- adsorbed SiH2I2 on Si-terminated Mo3Si(110) carrying 5.9 pre-adsorbed I per nm², 1.35 nm² cell: RPBE//rev-vdW-DF2 (remark: the same calculation in rev-vdW-DF2 missed its lab check on clean surfaces; an adsorbed state may be short-lived; it may split as it lands; it binds differently on the clean surface) change in adsorption energy from the clean surface (positive if weaker) 1.12 eV
- RhCl(CO)2 adsorbed on Rh(211) precovered with 5.6 Cl per nm², 1.07 nm² cell: rev-vdW-DF2 (remark: this method missed its lab check on clean surfaces; the layer rearranges into a higher form than its reference, and a lower one may exist; an adsorbed state may be short-lived; it may split as it lands) change in adsorption energy from the clean surface (positive if weaker) 1.23 eV
- CH2CH2OH/Ru(0001) precovered with dmpd at a density of 1.3 nm⁻², 1.59 nm² cell, dmpd: 2,4-dimethylpentadienyl: r2SCAN+rVV10//rev-vdW-DF2 (remark: the same calculation in rev-vdW-DF2 missed its lab check on clean surfaces; the clean surface's cell may differ in width) change in adsorption energy from the clean surface (positive if weaker) 0.24 eV
- adsorbed SiH3CH3 on the silicon-terminated (10-12) surface of NbSi2 already bearing 7.8 CH3O per square nanometer, 1.53 nm² cell: r2SCAN+rVV10//rev-vdW-DF2 (remark: the same calculation in rev-vdW-DF2 missed its lab check on clean surfaces; the surface itself rearranges; an adsorbed state may be short-lived; it binds differently on the clean surface) change in adsorption energy from the clean surface (positive if weaker) 0.65 eV
- SiH3SiH2 on C6H6-covered C54 TiSi2(111) (Si-terminated, initially 1.7 C6H6/nm²), 1.82 nm² cell: r2SCAN+rVV10//rev-vdW-DF2 (remark: the same calculation in rev-vdW-DF2 missed its lab check on clean surfaces; the clean surface's cell may differ in width) change in adsorption energy from the clean surface (positive if weaker) -0.06 eV
- Cu(P(CH3)3)(acac) adsorbed on Al-terminated θ-CuAl2(001) precovered with 15.9 Al per nm², 1.83 nm² cell, acac: acetylacetonate: optB88-vdW//rev-vdW-DF2 (remark: the same calculation in rev-vdW-DF2 missed its lab check on clean surfaces; an adsorbed state may be short-lived; a bond is so stretched that an adsorbate may be little more than its pieces; the clean surface was searched harder than the layer; it binds differently on the clean surface) change in adsorption energy from the clean surface (positive if weaker) 1.01 eV
- MoO2Cl2 at Si-terminated MoSi2(112) (tetragonal polymorph) precovered by 4.0 N(CH3)2 per nm², 1.24 nm² cell: r2SCAN+rVV10//rev-vdW-DF2 (remark: the same calculation in rev-vdW-DF2 missed its lab check on clean surfaces; the surface itself rearranges; it may split as it lands; an adsorbed state may be short-lived) change in adsorption energy from the clean surface (positive if weaker) -0.01 eV
- Mo(CH2CHCHCH2)3 adsorbed on the Mo(110) surface precovered with 11.4 × 10^14 O atoms/cm², 1.75 nm² cell: r2SCAN+rVV10//rev-vdW-DF2 (remark: the same calculation in rev-vdW-DF2 missed its lab check on clean surfaces; an adsorbed state may be short-lived; the layer has a lower arrangement that the search missed; it binds differently on the clean surface) change in adsorption energy from the clean surface (positive if weaker) 4.94 eV
- adsorbed TiCl4 on the aluminum-terminated (110) surface of Al3Ti already bearing 3.6 CH3CH(CH2)CH3 per square nanometer, 1.4 nm² cell: optB88-vdW//rev-vdW-DF2 (remark: the same calculation in rev-vdW-DF2 missed its lab check on clean surfaces; it binds differently on the clean surface) change in adsorption energy from the clean surface (positive if weaker) 1.55 eV
- Co(EtCp)2 adsorbed on Si-terminated CoSi2(111) precovered with 2.0 (EtCp) per nm², 1.49 nm² cell: RPBE//rev-vdW-DF2 (remark: the same calculation in rev-vdW-DF2 missed its lab check on clean surfaces; includes a transfer of charge that depends on the cell, and is probably overstated; the search may have missed a lower arrangement of the layer) change in adsorption energy from the clean surface (positive if weaker) 0.93 eV
- SiH3N(CH3)2 adsorbed on Ni-terminated δ-Ni2Si(100) (axes b < a < c) precovered with 22.9 Ni per nm², 1.05 nm² cell: RPBE//rev-vdW-DF2 (remark: the same calculation in rev-vdW-DF2 missed its lab check on clean surfaces; a pose with a barely broken bond is lower; an adsorbed state may be short-lived; it may split as it lands; the clean surface was searched harder than the layer) change in adsorption energy from the clean surface (positive if weaker) 0.28 eV
- Al(CH3)3 adsorbed on Al-terminated γ-TiAl(110) precovered with 17.5 F per nm², 1.37 nm² cell: RPBE//rev-vdW-DF2 (remark: the same calculation in rev-vdW-DF2 missed its lab check on clean surfaces; the surface itself rearranges; an adsorbed state may be short-lived; the layer has a lower arrangement that the search missed; the search may have missed a lower arrangement of the layer; may include a further rebuilding of the surface; it binds differently on the clean surface) change in adsorption energy from the clean surface (positive if weaker) -0.16 eV
- atomic I adsorbed on Ir(111) precovered with 1.9 hfac per nm², 1.61 nm² cell, hfac: hexafluoroacetylacetonate: r2SCAN+rVV10//rev-vdW-DF2 (remark: the same calculation in rev-vdW-DF2 missed its lab check on clean surfaces; the clean surface's cell may differ in width) change in adsorption energy from the clean surface (positive if weaker) 0.06 eV
- AlI3 adsorbed on Al/Rh-terminated RhAl(110) precovered with 5.9 Cl per nm², 1.01 nm² cell: RPBE//rev-vdW-DF2 (remark: the same calculation in rev-vdW-DF2 missed its lab check on clean surfaces; an adsorbate has partly split; a ligand has nearly left the adsorbed molecule; an adsorbed state may be short-lived; it may split as it lands) change in adsorption energy from the clean surface (positive if weaker) 1.55 eV
- adsorbed SiH4 on Si-terminated NiSi2(111) carrying 13.0 pre-adsorbed Ni per nm², 1.15 nm² cell: optB88-vdW//rev-vdW-DF2 (remark: the same calculation in rev-vdW-DF2 missed its lab check on clean surfaces; it binds differently on the clean surface) change in adsorption energy from the clean surface (positive if weaker) -1.08 eV
- Ni(dmap)2 adsorbed on Al/Ni-terminated NiAl(110) precovered with 1.8 dmap per nm², 1.64 nm² cell, dmap: 1-dimethylamino-2-propoxide: r2SCAN+rVV10//rev-vdW-DF2 (remark: the same calculation in rev-vdW-DF2 missed its lab check on clean surfaces; the search may have missed a lower arrangement of the layer; the clean surface was searched harder than the layer; it binds differently on the clean surface) change in adsorption energy from the clean surface (positive if weaker) 1.64 eV
- Si2Cl6/CoSi(100) adsorption system (Co/Si-terminated, precovered with 13.7 Si atoms nm⁻²), 1.17 nm² cell: optB88-vdW//rev-vdW-DF2 (remark: the same calculation in rev-vdW-DF2 missed its lab check on clean surfaces; an adsorbed state may be short-lived; it binds differently on the clean surface) change in adsorption energy from the clean surface (positive if weaker) 0.99 eV
- Al(C2H5)3 on the Al/Ir-terminated (110) surface of IrAl at an initial CH2CHCH2 coverage of 2.9 nm⁻², 1.02 nm² cell: optB88-vdW//rev-vdW-DF2 (remark: the same calculation in rev-vdW-DF2 missed its lab check on clean surfaces; an adsorbed state may be short-lived; it may split as it lands; a bond is so stretched that an adsorbate may be little more than its pieces) change in adsorption energy from the clean surface (positive if weaker) 0.91 eV
- SiH2I2 adsorbed on Si-terminated MnP-type RhSi(011) (axes b < a < c) precovered with 15.2 F per nm², 1.58 nm² cell: rev-vdW-DF2 (remark: this method missed its lab check on clean surfaces; the surface itself rearranges; the layer rearranges into a lower form than its reference; an adsorbed state may be short-lived; it may split as it lands; the layer has a lower arrangement that the search missed; may include a further rebuilding of the surface; the layer is metastable; it binds differently on the clean surface) change in adsorption energy from the clean surface (positive if weaker) 0.37 eV
- SiH3N(CH3)2 adsorbate on the NiSi(111) slab with mixed Ni–Si termination and a pre-existing Cl adlayer of 6.9 atoms/nm², 1.16 nm² cell: r2SCAN+rVV10//rev-vdW-DF2 (remark: the same calculation in rev-vdW-DF2 missed its lab check on clean surfaces; an adsorbed state may be short-lived; it may split as it lands) change in adsorption energy from the clean surface (positive if weaker) 0.58 eV
- Pt(CH2CHCH2)2 adsorbed on Si-terminated PtSi(011) (axes b < a < c) precovered with 3.8 N(CH3)2 per nm², 1.58 nm² cell: RPBE//rev-vdW-DF2 (remark: the same calculation in rev-vdW-DF2 missed its lab check on clean surfaces; it binds differently on the clean surface) change in adsorption energy from the clean surface (positive if weaker) 3.62 eV